Simulation summary

| formula | symmetry | system | theory | remark | result | lab value |
|---|---|---|---|---|---|---|
| Pd4Pt4Ag | I4/mmm | - | SevenNet-l3i5 (machine-learned potential) | - | elastic Debye temperature 246.2 K | - |
| V2Zn2C | R-3m | - | DFT (PBEsol) | without LO-TO splitting | highest zone-center phonon 747 cm-1 | - |
| ScGaAl<sub>2</sub>N<sub>4</sub> | P4mm, No. 99 | - | DFT-LDA | - | calculated band gap 0.64 eV | - |
| TaNb<sub>3</sub>P<sub>4</sub>O<sub>4</sub> | Cm, No. 8 | - | r²SCAN+D3(BJ) | - | density of states within about 0.4 eV of the Fermi level 0.254 states/eV per atom | - |
| V<sub>3</sub>TiC<sub>2</sub>Ge<sub>2</sub> | P3m1, No. 156 | - | PET-OMat-S (machine-learned potential) | without LO-TO splitting | highest zone-center phonon 649 cm-1 | - |
| Na<sub>2</sub>YScSeS<sub>3</sub> | Pm, No. 6 | - | DFT (PBEsol) | - | volume 21.6 Å³/atom | - |
| Rh<sub>5</sub>Ge<sub>3</sub> | Cmmm, No. 65 | at the lattice parameters of Rh<sub>5</sub>Sn<sub>3</sub> | N12 | - | density of states within about 0.2 eV of the Fermi level 0.539 states/eV per atom | - |
| thortveitite-type lutetium pyrosilicate | - | - | DFT (PBEsol) | - | lowest optical phonon at the zone centre (negative if imaginary) 89.23 cm⁻¹; mean electronic relative permittivity 3.327; long-wavelength refractive index (mean over directions) 1.824 | Lu2Si2O7 (C2/m): refractive index 1.74 (Ce-doped) |